- triclinic Cu2C3S3 (P-1): HSE06 (remark: doubtful: the average over energy may be far from the value at the Fermi level itself, and can even change the other way) mean density of states in a window of roughly ±0.4 eV centred on E_F 0.113 states/eV per atom